DFT results

H interstitial in 10:1:1 (In:Ga:Zn) amorphous In-Ga-Zn oxide, +1 charge, hydroxyl H on an O linked to Zn at 2.05 Å and In at 2.26, 2.27 Å, next O at 2.6 Å from H | r2SCAN meta-GGA (remark: a learned potential made the glass; this method's wavenumbers just missed their lab check) | calculated harmonic O-H stretch frequency 3713 cm-1 | O-H bond length 0.968 Å | net Bader charge of H 0.57 e
interstitial H in amorphous In-Ga oxide (In:Ga = 1:2), charge -1, as a hydroxyl whose O is bonded to Ga at 1.86 Å, In at 2.26 Å, with the next O 1.74 Å from H | r2SCAN meta-GGA (remark: a learned potential made the glass; this method's wavenumbers just missed their lab check) | calculated harmonic O-H stretch frequency 3312 cm-1 | O-H bond length 0.986 Å | net Bader charge of H 0.63 e